DFT results

| Formula | Space group | Functional | Result |
|---|---|---|---|
| Ba2PtZnN | P4/mmm | SevenNet-l3i5 (machine-learned potential) | stiffness matrix element C44 19.59 GPa; VRH Poisson's ratio 0.260; aggregate compressional wave velocity V_P 3.619 km s⁻¹; polycrystalline transverse sound velocity 2.060 km s⁻¹; θ_D^el 231.3 K |
| InBi3Sb4O12 | P1 | r2SCAN | mean atomic volume 17.4 Å3/atom |